Task: estimate the PBEsol result for GeSi₂C₂Sn (space group P3m1) (ε_biax = +0.75% in the (0001) plane).
Answer: near-Fermi-level density of states (DOS, window half-width ≈ 0.4 eV) 0.109 states/eV per atom, strain energy 1.417 meV atom⁻¹ and average in-plane stress (σxx + σyy)/2 (tensile > 0) 2.001 GPa

When unstrained Pt3Fe (Cu3Au type, Pm-3m) is measured, the ordered moment is 3.3 μB (for Fe, 0 K, saturation moment).
Q: What does PBE give for Pt₃Fe (space group P4/mmm) (ε_biax = +1.2% in the (001) plane)?
A: The near-Fermi-level density of states (DOS, window half-width ≈ 0.4 eV) is 0.982 states/eV per atom, the maximum atom-resolved spin moment is 3.303 μB, the strain energy is 3.461 meV atom⁻¹ and the average in-plane stress (σxx + σyy)/2 (tensile > 0) is 2.886 GPa.

Task: estimate the LDA result for Fe₃Co₄Ni₂Si₃ (space group P3̄m1) (remark: doubtful: the average over energy may be far from the value at the Fermi level itself, and can even change the other way).
Answer: near-Fermi-level density of states (DOS, window half-width ≈ 0.4 eV) 1.014 states/eV per atom

Q: What does r²SCAN give for Ni₅Ge₃ (space group C2/c) (P = 20 GPa)?
A: The near-Fermi-level density of states (DOS, window half-width ≈ 0.4 eV) is 0.461 states/eV per atom.

Task: estimate the PBEsol result for TiHf₂NbO₈ (space group Cmmm) (remark: doubtful).
Answer: near-Fermi-level density of states (DOS, window half-width ≈ 0.4 eV) 0.312 states/eV per atom and spin polarization near the Fermi level 51.18 %

Q: What does optB88-vdW give for CsTlNb₂O₇ (space group P4/mmm) (P = 8 GPa)?
A: The near-Fermi-level density of states (DOS, window half-width ≈ 0.4 eV) is 0.243 states/eV per atom.

Q: What does PBE give for Hf₃Ta₂NbC₆ (space group C2/m) (ε_biax = +1% in the (001) plane)?
A: The near-Fermi-level density of states (DOS, window half-width ≈ 0.4 eV) is 0.289 states/eV per atom, the strain energy is 4.094 meV atom⁻¹ and the average in-plane stress (σxx + σyy)/2 (tensile > 0) is 5.573 GPa.

Q: What does BLYP give for Ti₂PtNiSi₂ (space group Pmn2₁) (ε_biax = +1.5% in the (010) plane)?
A: The near-Fermi-level density of states (DOS, window half-width ≈ 0.4 eV) is 0.600 states/eV per atom, the strain energy is 6.014 meV atom⁻¹ and the average in-plane stress (σxx + σyy)/2 (tensile > 0) is 4.159 GPa.

Task: estimate the PBE result for Zr2Ti4NbN7 (space group R-3m) (+1.5% biaxial strain in the (0001) plane, other dimensions held).
Answer: near-Fermi-level density of states (DOS, window half-width ≈ 0.4 eV) 0.425 states/eV per atom, strain energy 8.451 meV atom⁻¹ and average in-plane stress (σxx + σyy)/2 (tensile > 0) 8.559 GPa

Task: estimate the PBEsol result for In₆Sb₅N (space group P31m) (ε_biax = -2.4% in the (0001) plane).
Answer: near-Fermi-level density of states (DOS, window half-width ≈ 0.4 eV) 0.128 states/eV per atom, strain energy 11.96 meV atom⁻¹ and average in-plane stress (σxx + σyy)/2 (tensile > 0) -2.640 GPa

Task: estimate the LDA result for MgCd₂Mn₃Te₆ (space group P4/mmm) (P = 3 GPa).
Answer: near-Fermi-level density of states (DOS, window half-width ≈ 0.4 eV) 0.457 states/eV per atom, spin polarization near the Fermi level -21.55 % and maximum atom-resolved spin moment 4.347 μB

Q: What does PBE give for Cd3Mn2Te5 (space group R-3m) (no spin)?
A: The near-Fermi-level density of states (DOS, window half-width ≈ 0.4 eV) is 0.842 states/eV per atom.

Q: What does LDA give for bcc Sn (P = 0.5 GPa)?
A: The near-Fermi-level density of states (DOS, window half-width ≈ 0.4 eV) is 0.551 states/eV per atom.

Task: estimate the WC result for CoAgAl₂ (space group P4/mmm) (spin-restricted).
Answer: near-Fermi-level density of states (DOS, window half-width ≈ 0.4 eV) 0.471 states/eV per atom

Q: What does r²SCAN give for La₃Co₂ (space group R3̄) (using the La₃Ir₂ cell parameters)?
A: The near-Fermi-level density of states (DOS, window half-width ≈ 0.4 eV) is 0.983 states/eV per atom.

Task: estimate the r²SCAN result for ScTa3Fe8 (space group P3m1) (no spin).
Answer: near-Fermi-level density of states (DOS, window half-width ≈ 0.4 eV) 1.397 states/eV per atom

Q: What does PBE+D3(BJ) give for WMo₂ReS₈ (space group P3m1) (ε_biax = -0.5% in the (0001) plane)?
A: The near-Fermi-level density of states (DOS, window half-width ≈ 0.4 eV) is 0.252 states/eV per atom, the maximum atom-resolved spin moment is 0.000 μB, the strain energy is 0.557 meV atom⁻¹ and the average in-plane stress (σxx + σyy)/2 (tensile > 0) is -0.987 GPa.

Task: estimate the r²SCAN result for TeSO₆ (space group I4/mmm) (P = 7.5 GPa) (remark: doubtful: the average over energy may be far from the value at the Fermi level itself, and can even change the other way).
Answer: near-Fermi-level density of states (DOS, window half-width ≈ 0.4 eV) 0.230 states/eV per atom

Q: What does PBEsol give for Hf₂TaNbC₄ (space group P2/m)?
A: The near-Fermi-level density of states (DOS, window half-width ≈ 0.4 eV) is 0.288 states/eV per atom.

Q: What does PBE give for Si₂CGe (space group P3m1) (-0.75% uniaxial strain parallel to [0001])?
A: The near-Fermi-level density of states (DOS, window half-width ≈ 0.4 eV) is 0.176 states/eV per atom, the strain energy is 0.453 meV atom⁻¹ and the σ (uniaxial, tension positive) is -1.385 GPa.

Q: What does r²SCAN give for Ga₆SbBi₅ (space group Pmm2) (+2.4% uniaxial strain parallel to [100])?
A: The near-Fermi-level density of states (DOS, window half-width ≈ 0.4 eV) is 0.078 states/eV per atom, the strain energy is 3.291 meV atom⁻¹ and the σ (uniaxial, tension positive) is 1.467 GPa.

Task: estimate the PBEsol result for Na₅InGe₂ (space group P2₁/m) (remark: doubtful: the average over energy may be far from the value at the Fermi level itself, and can even change the other way).
Answer: near-Fermi-level density of states (DOS, window half-width ≈ 0.4 eV) 0.177 states/eV per atom

Q: What does AM05 give for Li₂SrTa₂S₇ (space group I4/mmm) (remark: doubtful: the average over energy may be far from the value at the Fermi level itself, and can even change the other way)?
A: The near-Fermi-level density of states (DOS, window half-width ≈ 0.4 eV) is 0.179 states/eV per atom.

Q: What does r²SCAN give for Hf₅GaSn₃ (space group P6₃/mcm)?
A: The near-Fermi-level density of states (DOS, window half-width ≈ 0.4 eV) is 0.507 states/eV per atom.

In experiments on unstrained NiS (B8, P63/mmc), the ordered moment is 1.5 μB (for Ni, 0 K).
Task: estimate the LDA result for NiS (space group Fm3̄m) (+1.5% uniaxial strain parallel to [111]).
Answer: near-Fermi-level density of states (DOS, window half-width ≈ 0.4 eV) 0.769 states/eV per atom and maximum atom-resolved spin moment 0.000 μB

Task: estimate the PBEsol result for Fe₆Co₅Ni (space group Pmmm).
Answer: near-Fermi-level density of states (DOS, window half-width ≈ 0.4 eV) 0.995 states/eV per atom, spin polarization near the Fermi level -68.98 % and maximum atom-resolved spin moment 2.717 μB

Task: estimate the PBEsol result for Ta2MoReS8 (space group Cm) (+2.4% biaxial strain in the (100) plane, other dimensions held) (remark: doubtful).
Answer: near-Fermi-level density of states (DOS, window half-width ≈ 0.4 eV) 0.234 states/eV per atom

Task: estimate the PBEsol result for ZrTi₃V₂N₆ (space group Pmm2) (biaxially strained by +1.6% in the (001) plane, cell otherwise fixed).
Answer: near-Fermi-level density of states (DOS, window half-width ≈ 0.4 eV) 0.604 states/eV per atom, strain energy 10.10 meV atom⁻¹ and average in-plane stress (σxx + σyy)/2 (tensile > 0) 10.50 GPa

Task: estimate the PBEsol result for HfVC (space group Pnma).
Answer: near-Fermi-level density of states (DOS, window half-width ≈ 0.4 eV) 0.814 states/eV per atom

Task: estimate the LDA result for Ca2CdSnH8 (space group P4mm).
Answer: near-Fermi-level density of states (DOS, window half-width ≈ 0.4 eV) 0.076 states/eV per atom

Q: What does PBE give for AgCuAl₃ (space group P3m1) (ε_biax = -2.4% in the (0001) plane)?
A: The near-Fermi-level density of states (DOS, window half-width ≈ 0.4 eV) is 0.278 states/eV per atom.

Task: estimate the r²SCAN result for FeGeSi (space group Cmmm) (ε_biax = -3% in the (001) plane).
Answer: near-Fermi-level density of states (DOS, window half-width ≈ 0.4 eV) 0.316 states/eV per atom, spin polarization near the Fermi level -16.60 % and maximum atom-resolved spin moment 1.405 μB